DFT results

AlAsSiSe [P3m1] was studied in rVV10, where its lowest optical-branch frequency at the BZ center (negative for an imaginary mode) equals 67.13 cm⁻¹. K2SnH6 [Fm-3m] was studied in DFT (LDA), where its directionally averaged hole effective mass (harmonic mean) equals 0.607 m_e, its G_H equals 10.32 GPa, its polycrystalline Young's modulus (Hill) equals 26.51 GPa, its single-crystal elastic constant C11 equals 31.30 GPa and its single-crystal elastic constant C12 equals 15.09 GPa. GdSnN [P4/nmm] (under 0.5 GPa pressure) was studied in MACE-MPA-0 (machine-learned potential), where its average volume per atom equals 21.9 Å^3/atom. Within DFT-PBEsol, BaSrIr4Ge4 [Cmmm] (keeping the SrCaIr4Ge4 lattice) is found to have a lowest optical-branch frequency at the BZ center (negative for an imaginary mode) of 87.76 cm⁻¹. Within DFT (r2SCAN), In2Te [R-3m] (at 8 GPa) is found to have an average volume per atom of 26.1 Å^3/atom. Within DFT-PBEsol, K3GeSe3 [C2/m] is found to have a lowest optical-branch frequency at the BZ center (negative for an imaginary mode) of 44.44 cm⁻¹, a mean clamped-ion dielectric constant of 4.585 and an orientationally averaged refractive index in the long-wavelength limit of 2.141. Within HSE12s, As2Se3 [P-3m1] (at 1 GPa) is found to have a calculated VBM–CBM gap of 0.89 eV. In the lab, As2Se3 (amorphous) at ambient pressure shows an optical gap of 1.76 eV (298 K, Tauc gap). Within WC, CaMgS2 [P4/mmm] is found to have a directionally averaged hole effective mass (harmonic mean) of 0.446 m_e. ZrPt2Se6 [P-3m1] was studied in rVV10, where its single-crystal elastic constant C33 equals 40.98 GPa, its single-crystal elastic constant C44 equals 18.73 GPa and its polycrystalline Poisson's ratio ν (Hill average) equals 0.249. Ta8Si3C [P-3m1] was studied in hybrid DFT (HSE06), where its formation enthalpy equals -0.09 eV atom⁻¹. Li2YO6I [R-3] (under 12 GPa pressure) was studied in DFT-PBEsol, where its average volume per atom equals 10.5 Å^3/atom. TaPtIn [F-43m] was studied in MS2, where its formation enthalpy equals -0.39 eV atom⁻¹. Within DFT-PBEsol, ZrRuPdGa [I-4m2] is found to have a density of electronic states g(E) within roughly 0.2 eV on either side of the Fermi level of 0.302 states/eV per atom, an avg. Fermi velocity v_F of 6.317 10⁵ m/s, a G_H of 66.17 GPa, a polycrystalline Young's modulus (Hill) of 177.9 GPa, a single-crystal elastic constant C11 of 237.7 GPa and a single-crystal elastic constant C12 of 166.6 GPa. Within DFT-PBEsol, TiTaAuC [R3m] is found to have a lowest optical-branch frequency at the BZ center (negative for an imaginary mode) of 83.90 cm⁻¹. CuZnIn [F-43m] was studied in PET-OMAD-S (machine-learned potential), where its longitudinal sound velocity v_l (polycrystalline) equals 3.700 km/s, its transverse acoustic velocity v_T in polycrystalline form equals 1.571 km/s and its Debye temperature (elastic) equals 203.0 K. MoP2 [C2/m] (under 9 GPa pressure) was studied in hybrid DFT (HSE06), where its average volume per atom equals 13.7 Å^3/atom. Within OFR2, rock-salt MgSe [Fm-3m] (-4.5% uniaxial strain along [111]) is found to have a strain energy of 14.72 meV/atom and a stress along the uniaxial loading direction (positive for tension) of -5.126 GPa. TiO2 [Pmmn] was studied in r2SCAN+rVV10 (remark: doubtful: it includes the strain energy of another functional's geometry), where its formation enthalpy equals -3.32 eV atom⁻¹. Measurements on TiO2 (phase not stated) find a formation enthalpy of -938.7 kJ/mol (298 K). Within TASK, Mg3BN3 [P6_3/mmc] is found to have a calculated VBM–CBM gap of 2.87 eV. ZrRu2Sn [Fm-3m] (+0.5% biaxial strain in the (001) plane) was studied in HISS, where its strain energy equals 1.170 meV/atom and its average in-plane normal stress (+ tensile, − compressive) equals 2.284 GPa. Within DFT-PBEsol, LiHfPdAl [F-43m] is found to have an ε(0) of 27.4. Within BEEF-vdW, LaMo2Si2C [P4/mmm] is found to have a formation enthalpy of -0.49 eV atom⁻¹. Within hybrid DFT (HSE06), BeAg2TiSe4 [I-4] (under 3 GPa pressure) is found to have an average volume per atom of 22.4 Å^3/atom. Within vdW-DF-cx, TaNb2N3 [P6_3mc] is found to have a calculated VBM–CBM gap of 0.00 eV. Within DFT (r2SCAN), ScHf3Ti2 [P-62m] is found to have a phonon-limited in-plane resistivity ρ_ab at 300 K of 43.27 micro-ohm cm, a c-axis electron-phonon resistivity at 300 K of 56.21 micro-ohm cm, an EPC constant λ of 0.350 and an electron MFP at 300 K of 4.215 nm. Within MACE-MPA-0 (machine-learned potential), TaW2Mo2C5 [P3m1] (remark: without LO-TO splitting) is found to have a maximum zone-center phonon frequency (no LO-TO splitting) of 621 cm⁻¹. Within DFT-PBEsol, antiperovskite Co3MgC is found to have a net magnetic moment μ of 0.20 μB/atom. Within DFT-PBEsol, SrPd2P2 [I4/mmm] is found to have an electron-phonon resistivity at 300 K of 19.5 micro-ohm cm. Within DFT-PBEsol, In2PAs [R3m] (+3% (0001) biaxial strain, out-of-plane dimension fixed) is found to have a strain energy of 20.44 meV/atom and an average in-plane normal stress (+ tensile, − compressive) of 3.805 GPa. Within AM05, InB3Sb2As2 [Amm2] is found to have a density of electronic states g(E) within roughly 0.2 eV on either side of the Fermi level of 0.184 states/eV per atom. Within HSEsol, PbZn3Se2Te2 [R3m] (on the lattice of HgZn3Se2Te2) is found to have a calculated minimum direct band gap of 1.401 eV. Hf2N2S [P-3m1] was studied in DFT-PBEsol, where its G_H equals 88.40 GPa, its polycrystalline Young's modulus (Hill) equals 228.1 GPa, its single-crystal elastic constant C11 equals 311.3 GPa, its single-crystal elastic constant C12 equals 161.8 GPa and its single-crystal elastic constant C13 equals 104.2 GPa.